First-principles data

Crystal  Case  Functional  Remark  Mo 3d5/2 XPS peak position on a Fermi-referenced binding-energy scale calibrated with one measured line [eV]  E$_{B}$(Mo 3d5/2) − E$_{B}$(substrate Mo 3d5/2) [eV]  Initial-state contribution to the Mo 3d5/2 core-level shift relative to the substrate peak [eV]  Screening component of the substrate-referenced molybdenum 3d5/2 binding-energy shift [eV]
pristine Mo(110)  surface Mo atom (bonded to 10 Mo, and to Cl of the adsorbate; level with the adsorbate-free surface's top heavy atom; one of 8 alike) beside reacted WCl5 (split into ClW (on Mo) and 4 × Cl (on Mo)), surface concentration Γ = 0.89 nm⁻²  r2SCAN ΔSCF on r2SCAN+rVV10 geometries  its lab check passed, but had no case like this; other products may be lower  227.62  -0.27  -0.16  -0.11